First-principles data

We ran ωB97M-V//ωB97X-D3(BJ) on gaseous W(NH2)2 (name: diamidotungsten) (remark: a ground state's spin is unsure) and found that its W 5d contribution to the hole orbital after ionisation without geometry relaxation is 63 %, its W 6s contribution to the hole orbital after ionisation without geometry relaxation is 16 %, its N 2p contribution to the hole orbital after ionisation without geometry relaxation is 15 % and its RMS radius of the vertically ionized orbital is 1.6 angstrom.